First-principles data

Q: What does r2SCAN give for Si₀.₉₅Ti₀.₀₅O₁.₂₂N₀.₅₂ glass (remark: a learned potential made the glass)?
A: The formation energy is -2.263 eV per atom.

Q: What does r2SCAN give for Si₀.₇₃Al₀.₂₇O₁.₃₆N₀.₃₄ glass (remark: a learned potential made the glass)?
A: The formation energy is -2.515 eV per atom.

Q: What does r2SCAN give for SiO₂-La₂O₃-Y₂O₃-Sc₂O₃ glass (molar ratio 81.7:7.7:7.1:3.6) (remark: a learned potential made the glass)?
A: The formation energy is -3.159 eV per atom.

Task: estimate the r2SCAN result for SiO₂-Al₂O₃ glass (molar ratio 75:25) (remark: a learned potential made the glass).
Answer: formation energy -2.957 eV per atom

Task: estimate the r²SCAN+D3 result for amorphous Ge19Sb13Si9Se59 (remark: a learned potential made the glass).
Answer: formation energy -0.232 eV per atom

Task: estimate the r2SCAN result for amorphous Si53Mg33Al14 oxide (remark: a learned potential made the glass).
Answer: formation energy -2.933 eV per atom

Q: What does r2SCAN give for Si₀.₄₇Al₀.₄₆Ti₀.₀₇O₁.₄₉N₀.₁₈ glass (remark: a learned potential made the glass)?
A: The formation energy is -2.777 eV per atom.

Q: What does r2SCAN give for amorphous Si64Sc27Y9 oxide (remark: a learned potential made the glass)?
A: The formation energy is -3.178 eV per atom.

Q: What does r2SCAN give for Si₀.₈₃La₀.₁₇O₁.₃₉N₀.₃₅ glass (remark: a learned potential made the glass)?
A: The formation energy is -2.607 eV per atom.

Q: What does r2SCAN give for amorphous Si56Al44 oxynitride with 39% N (remark: a learned potential made the glass)?
A: The formation energy is -2.192 eV per atom.

Q: What does r²SCAN+D3 give for Te₄₁.₄As₃₅Se₁₄.₆Si₉ glass (remark: a learned potential made the glass)?
A: The formation energy is 0.026 eV per atom.

Q: What does r2SCAN give for amorphous Si84Al16 oxynitride with 19% N (remark: a learned potential made the glass)?
A: The formation energy is -2.513 eV per atom.

Task: estimate the r²SCAN+D3 result for amorphous Ge24Ga13S37.8Te25.2 (remark: a learned potential made the glass).
Answer: formation energy -0.269 eV per atom

Q: What does r2SCAN give for amorphous Si-Ti-O-N (cation ratio Si:Ti = 94:6, N/(N+O) = 0.33) (remark: a learned potential made the glass)?
A: The formation energy is -2.216 eV per atom.

Q: What does r²SCAN+D3 give for Te₃₆.₅Ge₃₂Se₂₁.₅Si₁₀ glass (remark: a learned potential made the glass)?
A: The formation energy is -0.053 eV per atom.

Q: What does r²SCAN+D3 give for Se₆₀Ge₂₁S₁₉ glass (remark: a learned potential made the glass)?
A: The formation energy is -0.112 eV per atom.

Task: estimate the r²SCAN+D3 result for Se₇₇Ga₁₂Ge₁₁ glass (remark: a learned potential made the glass).
Answer: formation energy -0.203 eV per atom

Task: estimate the r2SCAN result for SiO₂-SrO glass (molar ratio 72:28) (remark: a learned potential made the glass).
Answer: formation energy -3.035 eV per atom

Task: estimate the r2SCAN result for SiO₂-Y₂O₃-Al₂O₃ glass (molar ratio 86.4:8:5.7) (remark: a learned potential made the glass).
Answer: formation energy -3.038 eV per atom

Task: estimate the r2SCAN result for amorphous Si87Ta13 oxide (remark: a learned potential made the glass).
Answer: formation energy -2.923 eV per atom

Task: estimate the r²SCAN+D3 result for Te₆₀Ge₂₃Sb₁₇ glass (remark: a learned potential made the glass).
Answer: formation energy 0.017 eV per atom

Q: What does r²SCAN+D3 give for Te₆₇Ge₃₃ glass (remark: a learned potential made the glass)?
A: The formation energy is 0.052 eV per atom.

Q: What does r2SCAN give for Si₀.₆₄Al₀.₃₆O₁.₀₁N₀.₅₄ glass (remark: a learned potential made the glass)?
A: The formation energy is -2.249 eV per atom.

Task: estimate the r2SCAN result for SiO₂-Ta₂O₅-Al₂O₃ glass (molar ratio 82.4:14.7:2.9) (remark: a learned potential made the glass).
Answer: formation energy -2.923 eV per atom